MnPd$_{6}$Sn (P4/mmm) / r2SCAN meta-GGA / interband ε2 (3 eV): 13 / interband ε2 (5 eV): 6.4
ScMgPdIn (F-43m) / r2SCAN meta-GGA / interband ε2 (3 eV): 12 / interband ε2 (5 eV): 9.2
Cs$_{2}$Hg$_{2}$SnI$_{4}$ (I4/mmm) / r²SCAN+rVV10 / interband ε2 (3 eV): 5.5 / interband ε2 (5 eV): 3.8
Ca$_{2}$Mg$_{3}$Cu$_{4}$ (C2/m) / r2SCAN meta-GGA / interband ε2 (0.5 eV): 95 / interband ε2 (0.75 eV): 59 / interband ε2 (1 eV): 40 / interband ε2 (1.25 eV): 28 / interband ε2 (1.5 eV): 19 / interband ε2 (2 eV): 9.4